Simulation summary

Crystal & Space group & Theory & Arithmetic mean of the Voigt and Reuss shear moduli [GPa] & Hill-averaged Young's modulus [GPa] & Elastic constant C11 [GPa] & Elastic constant C12 [GPa] & Elastic constant C13 [GPa] & Elastic constant C33 [GPa] \\
\hline
Ge3Sn3P2N6 & P-6, hexagonal & PET-MAD-S 1.6 (machine-learned potential) & 40.88 & 106.3 & 136.2 & 66.31 & 41.67 & 237.6 \\